trigonal calcium nitride fluoride (P-3m1, #164) by PBEsol => ΔH$_{f}$ -2.03 eV per atom
PbCd2Se3 (P-3m1) by PBEsol => ΔH$_{f}$ -0.49 eV per atom
monoclinic ordered Sn$_{0.25}$Ge$_{0.75}$S (Pm, #6) by LDA (remark: doubtful: it includes the strain energy of another functional's geometry) => ΔH$_{f}$ -0.40 eV per atom
monoclinic Ti$_{3}$TaSi$_{8}$ (Cm, #8) by r2SCAN => ΔH$_{f}$ -0.49 eV per atom
cubic BiAlO$_{3}$ by PBEsol => ΔH$_{f}$ -2.15 eV per atom
orthorhombic Gd$_{2}$Pd$_{2}$Ge (Fdd2, #43) by PBE+U => ΔH$_{f}$ -0.81 eV per atom
Cr6GaPb (Pm-3) by SCAN (remark: doubtful: it includes the strain energy of another functional's geometry) => ΔH$_{f}$ 0.48 eV per atom
cubic Y$_{3}$GaC (Pm-3m, #221) by PET-MAD-S 1.6 (machine-learned potential) => ΔH$_{f}$ -0.65 eV per atom
trigonal In$_{3}$P$_{2}$As (P3m1, #156) by LDA => ΔH$_{f}$ -0.22 eV per atom
tetragonal MgAlCH (P4/mmm, #123) by SevenNet-0 (machine-learned potential) (remark: doubtful: it relaxed to a cell whose proportions differ from the given one's by over 8%) => ΔH$_{f}$ -0.01 eV per atom
monoclinic Hf$_{4}$PtZn (C2/m, #12) by PBEsol => ΔH$_{f}$ -0.47 eV per atom
orthorhombic Cs$_{2}$TiCl$_{4}$Br$_{2}$ (Imm2, #44) by PBE (remark: doubtful: it includes the strain energy of another functional's geometry) => ΔH$_{f}$ -1.80 eV per atom